interstitial O near the interface of amorphous Al2O3 on amorphous SiO2, 0.3 Å into the amorphous SiO2 from interface 2, bonded to 1 Al + 1 O + 1 Si at charge 0, bonded to 3 Al at charge -2
functional: HSE06
remark: one site in one model; a metastable level; its depth differs with its charge; this method missed its lab check
-1/-2 CTL referenced to the VBM of amorphous SiO2: 2.10 eV
E_c − E(-1/-2), amorphous SiO2: 5.37 eV

interstitial H near the SiO2 interfaces with the +c and −c polar faces of 4H-SiC (interface model 3), 1.4 Å into the amorphous SiO2 from interface 1, the Si face, (0001), of 4H-SiC against SiO2, bonded to 1 C at charge +1, bonded to 1 C at charge -1
functional: HSE06
remark: one site in one model; its rebonding leaves an atom further out short of a bond; this method missed its lab check
0/-1 CTL referenced to the VBM of amorphous SiO2: 5.33 eV
E_c − E(0/-1), amorphous SiO2: 2.14 eV